crystal; system; functional; remark; result
surface reaction CHCCH_ads → CHCC_ads + H_ads on single-crystal Mo(111); -; harmonic transition-state theory on optB88-vdW//rev-vdW-DF2; the same calculation in rev-vdW-DF2 missed its lab check on barriers; "log10 kf(200 °C) in s⁻¹ 7.1; log10 kf(300 °C) in s⁻¹ 8.2; log10 kf(400 °C) in s⁻¹ 9.0; log10 of the reverse rate constant in s⁻¹ at 300 °C, per site at unit coverages 4.6"
the reaction Ru(cymene)(chd)* → Ru(cymene)* + chd* on Ru(0001) precovered with 5.0 H per nm²; 1.59 nm² cell, chd: 1,3-cyclohexadiene, cymene: p-cymene; harmonic transition-state theory on r2SCAN+rVV10//rev-vdW-DF2; "the same calculation in rev-vdW-DF2 missed its lab check on clean surfaces' barriers; the search may have missed a lower arrangement of the layer; the path may rise further; only an estimate, as no saddle converged; may be too fast, as any rise to the separated fragments isn't counted"; "log10 kf(200 °C) in s⁻¹ 0.9; log10 kf(300 °C) in s⁻¹ 3.0; log10 kf(400 °C) in s⁻¹ 4.4"
reaction Ir(MeCp)* → Ir* + (MeCp)* on Ir(111); -; harmonic transition-state theory on r2SCAN+rVV10//rev-vdW-DF2; "the same calculation in rev-vdW-DF2 missed its lab check on barriers; DFT didn't follow the whole path"; "log10 kf(200 °C) in s⁻¹ -2.3; log10 kf(300 °C) in s⁻¹ -0.1; log10 kf(400 °C) in s⁻¹ 1.5; log10 of the reverse rate constant in s⁻¹ at 300 °C, per site at unit coverages 7.5"
the reaction RhCl(PF3)2* → Rh(PF3)2* + Cl* on Rh(111) precovered with 6.4 Cl per nm²; 1.57 nm² cell; harmonic transition-state theory on optB88-vdW//rev-vdW-DF2; "the same calculation in rev-vdW-DF2 missed its lab check on clean surfaces' barriers; may be too fast, as any rise to the separated fragments isn't counted"; "log10 kf(200 °C) in s⁻¹ 8.2; log10 kf(300 °C) in s⁻¹ 9.1; log10 kf(400 °C) in s⁻¹ 9.7"